Computed values

We ran transition-state theory on rev-vdW-DF2//r2SCAN+rVV10 on the ligand transfer O* + COF2 → O-COF* + F*, which hands F to a top Ti atom (originally bonded to 5 O) on (110)-oriented rutile TiO2 with a bare surface (surface unit cell of 1.15 nm²) (remark: not checked against measurements; sensitive to the slab's thickness) and found that its log10 of the rate of crossing the barrier in s⁻¹ (from the gas at 1 Torr, per free site, 150 °C) is 0.5, its log10 of the rate of crossing the barrier in s⁻¹ (from the gas at 1 Torr, per free site, 250 °C) is 0.3, its log10 of the rate of crossing the barrier in s⁻¹ (from the gas at 1 Torr, per free site, 350 °C) is 0.2, its log10 of the rate constant of crossing the barrier in s⁻¹ (from the adsorbed state, 150 °C) is 3.0, its log10 of the rate constant of crossing the barrier in s⁻¹ (from the adsorbed state, 250 °C) is 4.9 and its log10 of the rate constant of crossing the barrier in s⁻¹ (from the adsorbed state, 350 °C) is 6.1.
When the ligand transfer F* + BCl3 → Cl* + BFCl2, which hands Cl to a top Sn atom (originally bonded to 6 F; already with 1 Cl in place of as many F) on SnF4(001) (1.65 nm² cell) is calculated with transition-state theory on r2SCAN+rVV10 (remark: this method missed its lab check on barriers; the products lie above the transition state), the log10 of the rate of crossing the barrier in s⁻¹ (from the gas at 1 Torr, per free site, 150 °C) is -6.2, the log10 of the rate of crossing the barrier in s⁻¹ (from the gas at 1 Torr, per free site, 250 °C) is -4.9, the log10 of the rate of crossing the barrier in s⁻¹ (from the gas at 1 Torr, per free site, 350 °C) is -4.0, the log10 of the rate constant of crossing the barrier in s⁻¹ (from the adsorbed state, 150 °C) is 1.6, the log10 of the rate constant of crossing the barrier in s⁻¹ (from the adsorbed state, 250 °C) is 3.4 and the log10 of the rate constant of crossing the barrier in s⁻¹ (from the adsorbed state, 350 °C) is 4.6.
We ran transition-state theory on r2SCAN+rVV10 on the etch step (*C)3CH + H(g) → (*C)2CH2 + *C• (H• breaking the C-C back bond) on diamond(111), with one H on each top C atom (0.88 nm² cell) (remark: this method missed its lab check on barriers; a lower path may exist; semilocal DFT tends to lower or remove radicals' barriers) and found that its log10 of the rate of crossing the barrier in s⁻¹ (from the gas at 1 Torr, per free site, 25 °C) is -30.6, its log10 of the rate of crossing the barrier in s⁻¹ (from the gas at 1 Torr, per free site, 250 °C) is -15.4, its log10 of the rate of crossing the barrier in s⁻¹ (from the gas at 1 Torr, per free site, 600 °C) is -7.3 and its log10 of the rate constant of crossing the barrier in s⁻¹ (from the adsorbed state, 25 °C) is -25.7.
We ran transition-state theory on HSE06-D3(BJ)//r2SCAN+rVV10 on the ligand transfer O* + CF4 → O-CF3* + F*, which hands F to a top Al atom (originally bonded to 3 O) on bare amorphous Al2O3 surface (surface unit cell of 1.11 nm²) (remark: not checked against measurements; one patch of a glass that a learned potential made) and found that its log10 of the rate of crossing the barrier in s⁻¹ (from the gas at 1 Torr, per free site, 150 °C) is -17.1, its log10 of the rate of crossing the barrier in s⁻¹ (from the gas at 1 Torr, per free site, 250 °C) is -13.4, its log10 of the rate of crossing the barrier in s⁻¹ (from the gas at 1 Torr, per free site, 350 °C) is -10.9, its log10 of the rate constant of crossing the barrier in s⁻¹ (from the adsorbed state, 150 °C) is -8.8, its log10 of the rate constant of crossing the barrier in s⁻¹ (from the adsorbed state, 250 °C) is -4.8 and its log10 of the rate constant of crossing the barrier in s⁻¹ (from the adsorbed state, 350 °C) is -2.1.